Calculated properties

compound; space group; system; functional; remark; result
tetragonal ordered Hg0.5Zn0.5S; P-4m2; chlorine atom occupying a sulfur lattice site, sublattice concentration 1/16; DFT-HSE06; -; "calculated widest gap near the Fermi level 1.442 eV; calculated gap between filled and empty levels 0.000 eV"
cubic LiScNiSi; F-43m; -; DFT-HSE06; -; "calculated widest gap near the Fermi level 0.943 eV; calculated gap between filled and empty levels 0.943 eV"
orthorhombic Cs3Ag2Cl3Br2; Fmmm; selenium atom occupying a chlorine lattice site (next to 6 Cs), sublattice concentration 1/9; DFT-PBEsol; doubtful; "calculated widest gap near the Fermi level 1.471 eV; calculated gap between filled and empty levels 0.000 eV"
trigonal ordered Mg0.25Cd0.5Hg0.25Te; P3m1; neutral magnesium vacancy, supercell of 32 atoms; sX-LDA; doubtful: the moment doesn't fit the electron count, so bands are partly filled on this k-mesh; "calculated widest gap near the Fermi level 0.806 eV; calculated gap between filled and empty levels 0.000 eV; net spin moment of the cell 1 μB; largest spin moment on one atom 0.254 μB"